Simulation summary

1. clean GaAs(110) surface, surface As atom (bonded to 2 Ga, and to O of the adsorbate; 0.2 Å above the adsorbate-free surface's top heavy atom) beside intact adsorbed RuO4, coverage 0.74 per nm²: HSE06 ΔSCF on r²SCAN+rVV10 geometries (remark: its lab check passed, but had no case like this; partly dissociated, with a bond stretched by over 18%; its calibration, in a metal, may not carry over; a bond of the surface opens) binding energy E_b of the arsenic 3d5/2 level with respect to the vacuum level of the surface without adsorbates (calibrated to one measured line) 46.25 eV